Zn_Al near the a-Al2O3/a-InGaZn4O7 interface, 5.1 Å into the amorphous Al2O3 from interface 2, at a site bonded to 5 O by HISS (remark: one site in one model; includes a wider rearrangement of the stack; involves a charge at which the stack's own anions bond to each other; not converged with the cell's size; the same calculation in HSE06 missed its lab check) → transition level above valence band of amorphous InGaZn4O7 (+1/-1) 2.11 eV